First-principles data

At the RPBE ΔSCF on r2SCAN+rVV10 geometries level, a Mo atom (bonded to H and 5 Cl, and to Ti of the surface) of intact adsorbed MoCl5 on TiN(111), with a full layer of O in the places of the next N, and H on one O in three (coverage 1.08 per nm²) (remark: not checked against measurements; an idealized termination; may be in another magnetic state; a bond of the surface opens; less sure for a transition metal in a compound) shows a vacuum-referenced Mo 3d5/2 binding-energy shift from Mo bonded to 6 C in gas-phase molybdenum hexacarbonyl (using the adsorbate-free surface's work function) of -3.33 eV.
According to ωB97M-V//ωB97X-D3(BJ), gaseous Ge(OH)3 (name: trihydroxogermanium) has an oxygen 2p content of the orbital vacated by vertical electron removal of 40 %, a germanium 4s content of the orbital vacated by vertical electron removal of 29 %, a germanium 4p content of the orbital vacated by vertical electron removal of 23 %, a fraction of the vertically ionized orbital outside the occupied free-atom shells of 5 % and an RMS radius of the orbital vacated by vertical ionization of 1.7 Å.
According to DD-PBE0 on HSE06 geometries, an interstitial Fe atom in quartz (silicon dioxide) (P3$_2$21) (charge +2, spin 2, about C1 symmetry, nucleus: Si with 4 O at 1.60 to 1.68 Å, 3.6 Å from the atom with the most spin) has a Voronoi atomic spin population ρ of 0.002 electrons.
According to r2SCAN+rVV10, a surface Ni atom (bonded to 4 Si, and to 2 C of the adsorbate; 0.2 Å above the adsorbate-free surface's top heavy atom) beside intact adsorbed hexafluoroacetylacetone (enol) on bare NiSi(010), in the setting Pnma, whose b is the shortest axis (coverage 0.89 per nm²) (remark: the thin slab distorts; the surface is metastable, as it has a lower form) has a smallest bonded Ni–Si distance of 2.29 Å, a max. Ni-Si bond distance of 2.37 Å, a shortest Ni–C bond length to the adsorbate of 2.01 Å and a longest surface–adsorbate Ni–C bond of 2.09 Å.
At the r2SCAN+rVV10 level, the added Ga atom (originally bonded to 6 F) on GaF$_3$ (01$\bar{1}$2) with one GaF$_3$ unit added (2.01 nm² cell) shows an atoms-in-molecules (AIM) Bader charge of Ga of 2.18 e and a length of the shortest bond between Ga and a surface atom of 1.91 Å.
At the DFT-PBEsol level, the open ledge with line direction [11$\bar{2}$] on the (111)-oriented surface of metallic rhodium (Fm$\bar{3}$m) (unreconstructed, one layer high, from the vicinal (354) surface with terraces 10.7 Å wide) (remark: such dipoles came out smaller than the few measured ones) shows a step dipole per period along the edge (positive values lower the work function) of 0.369 D.
According to r2SCAN-D4//ωB97X-D3(BJ), the gas-phase dissociative electron attachment e⁻ + SiH3Ph → SiH3 + Ph⁻ (remark: not checked against measurements) has a 0 K thermochemical threshold energy of 2.95 eV.
According to rev-vdW-DF2, an adlayer of C6H6 on Ru(10-15) (1.35 nm² cell) (remark: not checked against measurements) has a mean adsorption energy per adsorbate at 0.7 per nm² (negative values mean binding) of -2.53 eV, a mean adsorption energy per adsorbate at 1.5 per nm² (negative values mean binding) of -2.49 eV, a mean adsorption energy per adsorbate at 2.2 per nm² (negative values mean binding) of -2.28 eV and a mean adsorption energy per adsorbate at 3.0 per nm² (negative values mean binding) of -2.11 eV.